Relaxed structures from a DFT study of a single Ag adatom on Pt(111) under 1.5% of biaxial tension

They can include metastable forms and reference structures, such as a clean host or a free molecule. Learned potentials proposed many of the starting structures, and made any amorphous part.

A clean slab (Pt64, net moment 18.4 μB), relaxed in r2SCAN+rVV10 with the first 32 atoms held:
64
Lattice="11.2701 0 0 5.635 9.7602 0 0 0 22.3" pbc="T T F"
Pt 1.409 0.813 2
Pt 4.226 0.813 2
Pt 7.044 0.813 2
Pt 9.861 0.813 2
Pt 2.817 3.253 2
Pt 5.635 3.253 2
Pt 8.453 3.253 2
Pt 11.27 3.253 2
Pt 4.226 5.694 2
Pt 7.044 5.694 2
Pt 9.861 5.694 2
Pt 12.679 5.694 2
Pt 5.635 8.133 2
Pt 8.453 8.133 2
Pt 11.27 8.133 2
Pt 14.088 8.133 2
Pt 2.817 1.627 4.266
Pt 5.635 1.627 4.266
Pt 8.453 1.627 4.266
Pt 11.27 1.627 4.266
Pt 4.226 4.067 4.266
Pt 7.044 4.067 4.266
Pt 9.861 4.067 4.266
Pt 12.679 4.067 4.266
Pt 5.635 6.507 4.266
Pt 8.453 6.507 4.266
Pt 11.27 6.507 4.266
Pt 14.088 6.507 4.266
Pt 7.044 8.947 4.266
Pt 9.861 8.947 4.266
Pt 12.679 8.947 4.266
Pt 15.496 8.947 4.266
Pt 0 0 6.458
Pt 2.817 0 6.458
Pt 5.635 0 6.458
Pt 8.453 0 6.458
Pt 1.409 2.44 6.458
Pt 4.226 2.44 6.458
Pt 7.044 2.44 6.458
Pt 9.861 2.44 6.458
Pt 2.817 4.88 6.458
Pt 5.635 4.88 6.458
Pt 8.453 4.88 6.458
Pt 11.27 4.88 6.458
Pt 4.226 7.32 6.458
Pt 7.044 7.32 6.458
Pt 9.861 7.32 6.458
Pt 12.679 7.32 6.458
Pt 1.409 0.813 8.699
Pt 4.226 0.813 8.699
Pt 7.044 0.813 8.699
Pt 9.861 0.813 8.699
Pt 2.817 3.253 8.699
Pt 5.635 3.253 8.699
Pt 8.453 3.253 8.699
Pt 11.27 3.253 8.699
Pt 4.226 5.694 8.699
Pt 7.044 5.694 8.699
Pt 9.861 5.694 8.699
Pt 12.679 5.694 8.699
Pt 5.635 8.133 8.699
Pt 8.453 8.133 8.699
Pt 11.27 8.133 8.699
Pt 14.088 8.133 8.699

A clean slab (Pt64), relaxed in PBEsol with the first 32 atoms held:
64
Lattice="11.2492 0 0 5.6246 9.7421 0 0 0 22.2585" pbc="T T F"
Pt 1.406 0.812 1.996
Pt 4.218 0.812 1.996
Pt 7.031 0.812 1.996
Pt 9.843 0.812 1.996
Pt 2.812 3.247 1.996
Pt 5.625 3.247 1.996
Pt 8.437 3.247 1.996
Pt 11.249 3.247 1.996
Pt 4.218 5.683 1.996
Pt 7.031 5.683 1.996
Pt 9.843 5.683 1.996
Pt 12.655 5.683 1.996
Pt 5.625 8.118 1.996
Pt 8.437 8.118 1.996
Pt 11.249 8.118 1.996
Pt 14.061 8.118 1.996
Pt 2.812 1.624 4.259
Pt 5.625 1.624 4.259
Pt 8.437 1.624 4.259
Pt 11.249 1.624 4.259
Pt 4.218 4.059 4.259
Pt 7.031 4.059 4.259
Pt 9.843 4.059 4.259
Pt 12.655 4.059 4.259
Pt 5.625 6.495 4.259
Pt 8.437 6.495 4.259
Pt 11.249 6.495 4.259
Pt 14.061 6.495 4.259
Pt 7.031 8.93 4.259
Pt 9.843 8.93 4.259
Pt 12.655 8.93 4.259
Pt 15.468 8.93 4.259
Pt 0 0 6.448
Pt 2.812 0 6.448
Pt 5.625 0 6.448
Pt 8.437 0 6.448
Pt 1.406 2.436 6.448
Pt 4.218 2.436 6.448
Pt 7.031 2.436 6.448
Pt 9.843 2.436 6.448
Pt 2.812 4.871 6.448
Pt 5.625 4.871 6.448
Pt 8.437 4.871 6.448
Pt 11.249 4.871 6.448
Pt 4.218 7.307 6.448
Pt 7.031 7.307 6.448
Pt 9.843 7.307 6.448
Pt 12.655 7.307 6.448
Pt 1.406 0.812 8.676
Pt 4.218 0.812 8.676
Pt 7.031 0.812 8.676
Pt 9.843 0.812 8.676
Pt 2.812 3.247 8.676
Pt 5.625 3.247 8.676
Pt 8.437 3.247 8.676
Pt 11.249 3.247 8.676
Pt 4.218 5.683 8.676
Pt 7.031 5.683 8.676
Pt 9.843 5.683 8.676
Pt 12.655 5.683 8.676
Pt 5.625 8.118 8.676
Pt 8.437 8.118 8.676
Pt 11.249 8.118 8.676
Pt 14.061 8.118 8.676

A clean slab (Pt64), relaxed in RPBE with the first 32 atoms held:
64
Lattice="11.4633 0 0 5.7316 9.9275 0 0 0 22.6822" pbc="T T F"
Pt 1.433 0.827 2.034
Pt 4.299 0.827 2.034
Pt 7.165 0.827 2.034
Pt 10.03 0.827 2.034
Pt 2.866 3.309 2.034
Pt 5.732 3.309 2.034
Pt 8.598 3.309 2.034
Pt 11.463 3.309 2.034
Pt 4.299 5.791 2.034
Pt 7.165 5.791 2.034
Pt 10.03 5.791 2.034
Pt 12.896 5.791 2.034
Pt 5.732 8.273 2.034
Pt 8.598 8.273 2.034
Pt 11.463 8.273 2.034
Pt 14.329 8.273 2.034
Pt 2.866 1.655 4.34
Pt 5.732 1.655 4.34
Pt 8.598 1.655 4.34
Pt 11.463 1.655 4.34
Pt 4.299 4.137 4.34
Pt 7.165 4.137 4.34
Pt 10.03 4.137 4.34
Pt 12.896 4.137 4.34
Pt 5.732 6.618 4.34
Pt 8.598 6.618 4.34
Pt 11.463 6.618 4.34
Pt 14.329 6.618 4.34
Pt 7.165 9.1 4.34
Pt 10.03 9.1 4.34
Pt 12.896 9.1 4.34
Pt 15.762 9.1 4.34
Pt 0 0 6.567
Pt 2.866 0 6.567
Pt 5.732 0 6.567
Pt 8.598 0 6.567
Pt 1.433 2.482 6.567
Pt 4.299 2.482 6.567
Pt 7.165 2.482 6.567
Pt 10.03 2.482 6.567
Pt 2.866 4.964 6.567
Pt 5.732 4.964 6.567
Pt 8.598 4.964 6.567
Pt 11.463 4.964 6.567
Pt 4.299 7.446 6.567
Pt 7.165 7.446 6.567
Pt 10.03 7.446 6.567
Pt 12.896 7.446 6.567
Pt 1.433 0.827 8.841
Pt 4.299 0.827 8.841
Pt 7.165 0.827 8.841
Pt 10.03 0.827 8.841
Pt 2.866 3.309 8.841
Pt 5.732 3.309 8.841
Pt 8.598 3.309 8.841
Pt 11.463 3.309 8.841
Pt 4.299 5.791 8.841
Pt 7.165 5.791 8.841
Pt 10.03 5.791 8.841
Pt 12.896 5.791 8.841
Pt 5.732 8.273 8.841
Pt 8.598 8.273 8.841
Pt 11.463 8.273 8.841
Pt 14.329 8.273 8.841
